DFT (r2SCAN) run on Ag2ZnF5 (silver zinc fluoride) (Cc), Cd(Zn) center, 1 of 4 replaced (remark: doubtful: the average over energy may be far from the value at the Fermi level itself, and can even change the other way) finished: density of states within about 0.4 eV of the Fermi level = 0.430 states/eV per atom
DFT (PBEsol) run on NiSnSb (nickel tin antimonide) (Pmn2_1) finished: formation energy = -0.22 eV/atom
DFT (r2SCAN) run on BaPbVO4 (barium lead vanadium oxide) (Cmcm) finished: volume = 14.2 Å³/atom
DFT (r2SCAN) run on Nb4B2SnAs(11-20) surface (P-6m2), t_film = 8.3 Å finished: mean distance to the nearest neighbour = 2.338 Å, distance between the film's outermost nuclei = 7.250 Å, shortest distance between two atoms = 2.174 Å
DFT-LDA run on B2 NpTe, P(Te) center, 1 of 16 replaced finished: density of states within about 0.4 eV of the Fermi level = 3.065 states/eV per atom, spin polarisation near the Fermi level = 84.63 %, net spin moment of the cell = 73.24 μB, largest spin moment on one atom = 3.960 μB
hybrid DFT (HSE06) run on MgYAuAg (F-43m), (110) surface, 4.9 Å film finished: calculated band gap = 0.00 eV
r2SCAN+rVV10 run on NiCuF6 (nickel copper fluoride) (R-3), (11-20) surface plane, t_film = 12.2 Å finished: largest spin moment on one atom = 2.079 μB
DFT (r2SCAN) run on Hf4Ti3CN6 (R3m), S(N) center (site 2 of 6), with 16.7% sulfur finished: density of states within about 0.4 eV of the Fermi level = 0.371 states/eV per atom
BEEF-vdW run on Ga4AlN2As3 (R3m) (remark: doubtful: it includes the strain energy of another functional's geometry) finished: formation energy = -0.14 eV/atom
DFT (PBEsol) run on In5AlN5As (P1), neutral V(In) center (site 1 of 5), supercell of 24 atoms (remark: doubtful: a missing or small moment may come from starting with too little spin, or none) finished: density of states within about 0.4 eV of the Fermi level = 0.237 states/eV per atom
hybrid DFT (HSE06) run on GdHg, (110) film, about 13 Å thick, with Mn for the outermost Gd finished: calculated band gap = 0.00 eV
r2SCAN+SOC run on Mg2La3In (P4/mmm), (110) surface, 13.8 Å film finished: work function = 3.31 eV